First-principles data

Q: What does HSE06 give for As4 Au2 Ba3 Cd2 in P-3m1?
A: The minimum optical phonon frequency ω_min at the Γ point (imaginary modes negative) is 33.55 cm^-1.

Q: What does PBEsol give for Ba3Sc2O6 in I4/mmm?
A: The minimum optical phonon frequency ω_min at the Γ point (imaginary modes negative) is 67.57 cm^-1, the average ε∞ is 4.383, the mean phonon thermal conductivity κph at a temperature of 300 K is 3.833 W/(m K), the lattice thermal conductivity perpendicular to the c axis at room temperature is 4.306 W/(m K), the lattice thermal conductivity κL along c at room temperature is 2.886 W/(m K) and the direction-averaged lattice contribution to the thermal conductivity at room temperature with every element isotopically pure is 3.838 W/(m K).

Task: estimate the LDA+SOC result for Cs2 Mg1 Pb1 Te4 in I-42m.
Answer: minimum optical phonon frequency ω_min at the Γ point (imaginary modes negative) 31.20 cm^-1

Task: estimate the r2SCAN result for Ac1 Cl1 S1 in F-43m.
Answer: minimum optical phonon frequency ω_min at the Γ point (imaginary modes negative) 151.9 cm^-1, average ε∞ 4.326, isotropically averaged refractive index n(λ → ∞) 2.080 and birefringence (ne − no) 0.000

Task: estimate the r2SCAN result for Cd8 Ni3 Pd1 in Pm-3m (in the Ni3PdIn8 lattice).
Answer: minimum optical phonon frequency ω_min at the Γ point (imaginary modes negative) 68.97 cm^-1

Q: What does PBEsol give for TiGeO4 in Cmmm (at 10 GPa)?
A: The minimum optical phonon frequency ω_min at the Γ point (imaginary modes negative) is 110.4 cm^-1, the mean phonon thermal conductivity κph at a temperature of 300 K is 26.22 W/(m K) and the direction-averaged lattice contribution to the thermal conductivity at room temperature with every element isotopically pure is 26.82 W/(m K).

Q: What does r2SCAN give for Al3 P1 Sb2 in P3m1?
A: The minimum optical phonon frequency ω_min at the Γ point (imaginary modes negative) is 38.88 cm^-1, the mean phonon thermal conductivity κph at a temperature of 300 K is 24.87 W/(m K), the lattice thermal conductivity perpendicular to the c axis at room temperature is 28.56 W/(m K) and the direction-averaged lattice contribution to the thermal conductivity at room temperature with every element isotopically pure is 25.35 W/(m K).

Q: What does PET-OMAD-S (machine-learned potential) give for Nb2 Rh1 V1 in P4/mmm (biaxially strained by +3% in the (001) plane)?
A: The minimum optical phonon frequency ω_min at the Γ point (imaginary modes negative) is 105.8 cm^-1.

Q: What does PBEsol give for O8 Pb1 Si1 Sn2 in Cmmm?
A: The minimum optical phonon frequency ω_min at the Γ point (imaginary modes negative) is 84.66 cm^-1, the mean phonon thermal conductivity κph at a temperature of 300 K is 11.98 W/(m K) and the direction-averaged lattice contribution to the thermal conductivity at room temperature with every element isotopically pure is 12.12 W/(m K).

Task: estimate the PBEsol result for FeCo2PtN in P4/mmm.
Answer: minimum optical phonon frequency ω_min at the Γ point (imaginary modes negative) 113.3 cm^-1

Q: What does PET-OMat-S (machine-learned potential) give for Hf2NiSn3 in R-3m?
A: The minimum optical phonon frequency ω_min at the Γ point (imaginary modes negative) is -68.17 cm^-1.

Q: What does rVV10 give for stibnite Sb2S3 in Pnma (-1% uniaxial strain along [001])?
A: The minimum optical phonon frequency ω_min at the Γ point (imaginary modes negative) is 19.17 cm^-1.